DFT results

DFT (r2SCAN) run on a-InGaZnO₄ (low density, 5.53 g/cc), O atom (bonded to 2 Ga and 1 Zn; 2.89 Å from the defect) at an O vacancy holding one H (charge +1; as H on metal; the missing O was bonded to 1 Ga and 2 Zn; nearest metals Ga at 1.7 Å, Zn at 1.8 Å, Zn at 2.4 Å, Zn at 3.3 Å and Zn at 3.4 Å) (remark: not checked against measurements; a learned potential made the glass; without the cell's charged background, about 0.2 eV higher per unit of positive charge; with the core hole its sign may differ) finished: O 1s binding energy shift in the initial-state approximation, relative to the O mean in the pristine film = 0.44 eV, defect-induced initial-state shift in the O 1s binding energy of the same atom = 0.07 eV